First-principles data

## monoclinic HfO2, Au_i defect, charge +2, spin 1/2, about Ci symmetry, nucleus: Hf with 7 O at 2.04 to 2.22 Å, 2.99 Å from the atom with the most spin, mean of 2 alike
DD-PBE0 on HSE06 geometries results
remark: hardly checked against measurements for such a metal; this charge is never the stable one; the isotropic part lacks core polarization
¹⁷⁷Hf Fermi contact hyperfine interaction: -5.39 MHz
b(¹⁷⁷Hf) in A∥ = a + 2b: -0.25 MHz

## the gas-phase dissociative ionization e⁻ + Mo(PhEt)(CO) → Mo(CO)⁺ + PhEt + 2 e⁻, PhEt: ethylbenzene
B2GP-PLYP-D3(BJ)//ωB97X-D3(BJ) results
remark: not checked against measurements
thermochemical threshold at 0 K: 9.61 eV